First-principles data

According to DFT-PBEsol, the Zr₃CN₂(10-10) surface (P-3m1) (8.5 Å slab) has a density of electronic states g(E) within roughly 0.2 eV on either side of the Fermi level of 0.334 states/eV per atom.